| compound | symmetry | functional | average volume per atom [Å3/atom] |
|---|---|---|---|
| ordered Hf1.25Zr0.75S | Cm | PBEsol | 19.1 |